* OH-terminated α-cristobalite SiO2(101), 4.9 single SiOH/nm², reaction O-VOCl2* + H2O → O-VCl2(OH)2* (addition across a double bond; following O-H* + VOCl3 → O-VOCl2* + HCl; the grafted V is bonded to one O of the surface), 1.63 nm² cell: transition-state theory on r²SCAN+rVV10 (remark: not checked against measurements) log10 k_ads→TS (k in s⁻¹) at 300 °C 3.0, log10 k_ads→TS (k in s⁻¹) at 400 °C 4.2